Calculated properties

Rh(MeCp)(chd) adsorbed on Rh(211) precovered with 7.9 O per nm² (1.78 nm² cell, chd: 1,3-cyclohexadiene) was studied in rev-vdW-DF2 (remark: the layer rearranges into a higher form than its reference, and a lower one may exist; an adsorbate's ring lies on the surface, and has nearly left its metal), where its shortest bond between an Rh atom of the adsorbate and an Rh atom of the surface equals 2.63 Å, its shortest interfacial C–Rh bond, adsorbate C to surface Rh equals 2.08 Å, its d$_{max}$(C-C) within the adsorbate equals 1.54 Å and its r$_{max}$(Rh–C), adsorbate-internal bonds equals 2.25 Å.